With DFT-r2SCAN, we obtain for Al$_{3}$Sn$_{4}$Y$_{2}$ in Cmce a n(Sn 5p) per atom summed over filled states of 2.8 and an occupied Sn 5p band center relative to the Fermi level of -3.32 eV. With r2SCAN shifted to the HSE06 gap, we obtain for K$_{2}$Li$_{2}$O$_{4}$Pu in C2/m a static refractive index n(0) of 1.78, an electronic dielectric constant of 3.18, a refractive index n (λ = 589 nm) of 1.81, a Δn (long-wavelength limit) of 0.104, a Δn at 589 nm of 0.118 and an Abbe number V$_{d}$ of 39. With DFT-r2SCAN, we obtain for Fe$_{3}$Rh$_{5}$ in Cmmm a n(Fe 3d) per atom summed over filled states of 6.4, an occupied Fe 3d band center relative to the Fermi level of -3.63 eV, a n(Rh 4d) per atom summed over filled states of 8.3 and an occupied Rh 4d band center relative to the Fermi level of -2.73 eV. Calculations on GeSe$_{4}$Tl$_{2}$U in P2/m with r2SCAN+rVV10 shifted to the HSE06 gap yield a refractive index at 4° from [001] at a wavelength of 589 nm of 3.44, an index of refraction at 589 nm approximately perpendicular to the bc-plane of 3.49 and an index of refraction for b-polarized light (589 nm) of 3.78. Calculations on Li6V5O12 in P1 with r2SCAN+U yield an energy above the convex hull of 48 meV per atom and a D$_{calc}$ of 3.94 g/cm^3. With DFT-r2SCAN, we obtain for Eu$_{5}$Pt$_{2}$ in C2/c a calculated band-gap energy (incl. SOC) of 0.00 eV. Calculations on F$_{9}$Ga$_{2}$Tl in P321 with r2SCAN + SOC yield a valence-band spin-splitting energy of 0.00 meV, a k-linear spin-splitting coefficient of the valence band of 0.06 eV Å and a SOC-induced conduction-band spin splitting of 0.00 meV. Calculations on Ca$_{3}$Ge$_{2}$Pd$_{3}$ in Pnma with DFT-r2SCAN (remark: metallic, and in good metals electrons carry most of the heat) yield a Pugh's ratio B/G of 2.56, a P-wave velocity V$_{P}$ of 4.22 km s⁻¹, a shear wave velocity of 2.14 km s⁻¹, a Debye sound velocity v$_{D}$ of 2.40 km s⁻¹, a T$_{Debye}$ of 258 K and a minimum lattice thermal conductivity κ$_{min}$ of 0.62 W/m·K. With DFT-r2SCAN, we obtain for CeNiIn4 in Cmcm a magnetic moment of 0.00 Bohr magnetons per atom. Calculations on Br$_{2}$CoO$_{3}$Sb$_{2}$ in P$\bar{1}$ with DFT-HSE06 yield a magnitude of the largest Co magnetic moment within atomic spheres of 2.56 μB. With r2SCAN+U, we obtain for Hg$_{2}$I$_{6}$TlU in R$\bar{3}$ a shortest U–I bond length of 2.93 angstrom and a shortest Tl–Hg bond length of 3.43 angstrom. With r2SCAN+rVV10, we obtain for Cl$_{6}$Cs$_{2}$MgZn in R$\bar{3}$m an average Bader charge of Cs of 0.87 e, an average Bader charge of Mg of 1.74 e, an average Bader charge of Zn of 1.24 e and an average Bader charge of Cl of -0.79 e.